DFT results

According to HSE06, CaFeS2O8 (C2/m) (remark: without LO-TO splitting) has a highest phonon wavenumber at q = 0 (without LO–TO splitting) of 1259 cm⁻¹.
At the Stillinger-Weber (force field) level, Cd5ZnSSe5 (R3) (ε_biax = -0.5% in the (0001) plane) shows a volume of 26.1 Å³ per atom.